DFT results

Crystal & Space group & Functional & Permittivity at 633 nm (ε1) & Permittivity at 633 nm (ε2) \\
\hline
Sb2 Sn1 Zr5 & I4/mcm & r2SCAN & 0.46 & 15 \\
Ca2Pt2Sn & C2/c & r2SCAN & -0.05 & 15 \\
Ni2 Rh1 Sc1 & P4/mmm & r2SCAN & 7.4 & 25 \\
Ge1 Pt8 Sr2 & Amm2 & r2SCAN & -6.7 & 23 \\
Ge1 La2 Ni2 & C2/c & r2SCAN & 4.3 & 23 \\
Cu1 Mg2 Pt1 Sc2 Zn2 & P-4m2 & r2SCAN & -5.6 & 7.3 \\
AuGe2 & Pnnm & r2SCAN & 6.4 & 30 \\
PdAu5Zn6 & Immm & r2SCAN & -14 & 4.7 \\